We ran DFT-PBEsol on Mn2CoO3 [Immm] (-2.4% biaxial strain in the (001) plane) and found that its maximum first-shell bond length around manganese is 2.139 Å and its strain perpendicular to the (001) plane is 3.068 %.